Calculated properties

r²SCAN run on orthorhombic TaCr5 [Cmmm], on the lattice of VCr5 finished: density of electronic states g(E) within roughly 0.2 eV on either side of the Fermi level = 0.537 states/eV per atom
r²SCAN run on Ti5C4 [I4/m] finished: density of electronic states g(E) within roughly 0.2 eV on either side of the Fermi level = 0.285 states/eV per atom
rMS-RPBEl run on tetragonal Cu2NiSn [P4/mmm], -4.5% uniaxial strain along [110] finished: density of electronic states g(E) within roughly 0.2 eV on either side of the Fermi level = 0.408 states/eV per atom, ⟨v_F⟩ = 7.466 10⁵ m/s, E(ε) − E(0) = 20.35 meV/atom, tension-positive uniaxial stress = -11.43 GPa
PBEsol run on trigonal Ni2Ag2In5Bi [P3m1], -1.5% biaxial strain in the (0001) plane finished: density of electronic states g(E) within roughly 0.2 eV on either side of the Fermi level = 0.468 states/eV per atom, mean in-plane stress (negative in compression) = -1.749 GPa
PBEsol run on orthorhombic Fe4Co2PtNi3 [Amm2], at 12 GPa finished: density of electronic states g(E) within roughly 0.2 eV on either side of the Fermi level = 0.848 states/eV per atom, spin polarization near E_F = -23.11 %, largest on-site spin moment = 2.583 Bohr magnetons
SCAN run on orthorhombic Nb2PtNi3 [Pmm2] finished: density of electronic states g(E) within roughly 0.2 eV on either side of the Fermi level = 0.665 states/eV per atom
r²SCAN run on monoclinic Sc3Ni4Zn2 [C2/m] finished: density of electronic states g(E) within roughly 0.2 eV on either side of the Fermi level = 0.536 states/eV per atom
LDA run on monoclinic Mg2Au3Ag4 [C2/m], at 5 GPa finished: density of electronic states g(E) within roughly 0.2 eV on either side of the Fermi level = 0.234 states/eV per atom